DD-PBE0 on HSE06 geometries run on diamond cubic Si (Fd-3m), interstitial Ta, charge 0, spin 1/2, about C3v symmetry, nucleus: Si with 4 Si at 2.35 to 2.36 Å, 6.09 Å from the atom with the most spin, mean of 6 alike (remark: sensitive to the k-mesh) finished: site spin magnetisation (Voronoi-cell integration) = 0.006 electrons